Calculated properties

orthorhombic MgYbGe (Pnma), (100)-oriented surface, 14.4 Å film | r2SCAN | surface energy γ 1.02 J/m2
NaNiO2 (Pmmn), (100) surface, 8.4 Å film | r²SCAN+rVV10 | surface energy γ 2.06 J/m2
trigonal NaKRbSb (P$\bar{3}$m1), (10$\bar{1}$0)-oriented surface, 9.7 Å film | r2SCAN | surface energy γ 0.45 J/m2
tetragonal Ga$_{4}$CuY$_{5}$ (P4/mmm), (101)-oriented surface, 13.7 Å film | r2SCAN | surface energy γ 1.35 J/m2
orthorhombic Ge$_{3}$C$_{2}$ (Imm2), (110)-oriented surface, 8.1 Å film | r²SCAN+SOC (remark: doubtful: it includes the strain energy of another functional's geometry) | surface energy γ 1.79 J/m2
TiMoGe4 (F222), (110) surface, 6.4 Å film | HSEsol (remark: doubtful: it includes the strain energy of another functional's geometry) | surface energy γ 1.46 J/m2
hexagonal Sn$_{3}$Mg$_{6}$Sr$_{2}$ (P$\bar{6}$2m), (10$\bar{1}$0)-oriented surface, 7.5 Å film | r²SCAN+rVV10 (remark: doubtful: it includes the strain energy of another functional's geometry) | surface energy γ 0.74 J/m2
trigonal ZnMn$_{2}$O$_{6}$ (P$\bar{3}$1m), (11$\bar{2}$0)-oriented surface, 9.6 Å film | PBEsol | surface energy γ 0.86 J/m2
CaAuSb (P63mc), (10-10) surface, 16.1 Å film | PBEsol | surface energy γ 0.97 J/m2
orthorhombic ZnBaOS (Pca2$_{1}$), (100)-oriented surface, 15.6 Å film | r²SCAN+D4 | surface energy γ 0.52 J/m2
orthorhombic TlF (Pmmn), (010)-oriented surface, 13.3 Å film | SevenNet-0 (machine-learned potential) | surface energy γ 0.16 J/m2
orthorhombic MoTi (Pmmn), (010)-oriented surface, 6.7 Å film | EAM (force field) | surface energy γ 1.74 J/m2